Calculated properties

rev-vdW-DF2 predicts that Co2(CO)8 in the solid state (molecular solid, P21/m, 4 f.u. per primitive cell) has an average length of the Co–C bonds of 1.853 Å, a mean bridged Co-Co distance of 2.545 Å, a closest intermolecular O···C contact of 2.97 Å, an intermolecular d_min(O···O) of 2.97 Å, an intermolecular d_min(C···C) of 3.75 Å and a closest intermolecular Co···O contact of 3.69 Å.